BrCl$_2$Cs$_3$H$_3$Rb$_3$ (Cm); r2SCAN meta-GGA; theoretical density: 3.131 g cm⁻³; mean nearest-neighbour distance: 3.157 angstrom; lattice parameter a: 8.033 angstrom; cell length b: 13.90 angstrom; cell length c: 8.135 angstrom; β angle of the conventional unit cell: 109.2 °
AlCa$_2$O$_6$Ta (Fm$\bar{3}$m); DFT-LDA; heat of formation: -3.46 eV/atom
Sc2N (P-3m1); SevenNet-l3i5 (machine-learned potential); bulk modulus B$_0$: 110 GPa
Ga$_2$N$_4$SnZn (Pm); MACE-MPA-0+D3(BJ) (machine-learned potential); lowest ω$_{opt}$(Γ) (< 0 if imaginary): 99.90 cm-1
Bi$_4$PdRh (P2/m); r2SCAN meta-GGA; density of electronic states g(E) within roughly 0.4 eV on either side of the Fermi level: 0.298 states/eV per atom; highest zone-center phonon frequency of the computed cell: 121.6 cm-1
LiRh$_2$Zr (P4/mmm), +3.6% shear strain between [110] and [001]; DFT-LDA; density of electronic states g(E) within roughly 0.2 eV on either side of the Fermi level: 0.438 states/eV per atom; average Fermi velocity: 5.180 10⁵ m/s; energy relative to the unstrained structure: 4.411 meV per atom; shearing stress: 2.737 GPa
YTa2Ge2 (I4/mmm); r2SCAN meta-GGA; electrical resistivity at 300 K: 12.9 micro-ohm cm
Ge3Sn6C (R3m); r2SCAN meta-GGA; heat of formation: 0.35 eV/atom
CrPd$_2$ (Fmmm); DFT (PBEsol); bulk modulus B$_0$: 186 GPa
PdSb$_2$ (palladium diantimonide) (Pnnm), +2.4% uniaxial strain along [010]; DFT (PBEsol); density of electronic states g(E) within roughly 0.2 eV on either side of the Fermi level: 0.396 states/eV per atom; energy relative to the unstrained structure: 5.754 meV per atom; applied uniaxial stress (σ > 0 for tension): 3.195 GPa
AgCr2BiCl8 (I422); EV93 (remark: not the ground state); magnetic moment per atom: 0.67 μB per atom
ThTlInF6 (P-6); HSE06 hybrid DFT; calculated energy band gap: 3.36 eV
CoGaGe (F-43m); DFT (PBEsol); heat of formation: -0.21 eV/atom
SiC (carborundum) (Imm2), +2.25% biaxial strain in the (010) plane; DFT (PBEsol); calculated energy band gap: 0.34 eV [experiment: unstrained SiC (8H, P63mc): band gap = 2.86 eV (indirect, exciton gap)]
HfSn$_2$Te$_6$ (P$\bar{3}$m1), +2% biaxial strain in the (0001) plane; BEEF-vdW; average volume per atom: 34.9 Å^3/atom
In$_2$STe$_2$ (I4$_1$md); MS-PBEl; heat of formation: -0.36 eV/atom
In4PBiSb2 (R3m); r2SCAN meta-GGA; lowest ω$_{opt}$(Γ) (< 0 if imaginary): 24.66 cm-1
CuSiO3 (Pmma), +3% uniaxial strain along [010], other dimensions held; LDA+U (remark: not the ground state); max. atomic spin moment m$_s$: 0.699 μB
NaBO$_2$ (sodium metaborate) (Cmc2$_1$), +1.5% uniaxial strain along [010]; DD-RSH-CAM; calculated direct gap E$_g$,dir: 9.447 eV
stannite-type CZSiS; PET-OMAD-S (machine-learned potential); elastic tensor component C$_{44}$: 50.34 GPa; Poisson's ratio ν$_H$ in the Hill approximation: 0.323; polycrystalline longitudinal elastic wave velocity v$_l$: 5.733 km s⁻¹; S-wave velocity of the polycrystalline material: 2.933 km s⁻¹; θ$_D$ from the mean sound velocity: 376.4 K
S$_4$Sc$_3$ (I4/mmm), -0.8% biaxial strain in the (100) plane; HSE06 hybrid DFT; calculated energy band gap: 0.00 eV
BaLi$_2$Se$_2$ (I4/mmm); DFT (PBEsol) (remark: doubtful); m$_e$*: 0.43 m_0
HgMg3Se3Te (P3m1), -1.2% biaxial strain in the (11-20) plane; DFT (PBEsol) (remark: without LO-TO splitting); ω$_{max}$(Γ): 285 cm-1
C$_5$Ti$_4$ (I4/m); AM05; density of electronic states g(E) within roughly 0.2 eV on either side of the Fermi level: 0.374 states/eV per atom